Calculated properties

Tl6Al5GaS3Se9 [P31m] / r2SCAN+D3(BJ) / mixing energy relative to Tl2Ga2SSe3 and Tl2Al2SSe3 in the P3m1 structure -2.861 meV atom⁻¹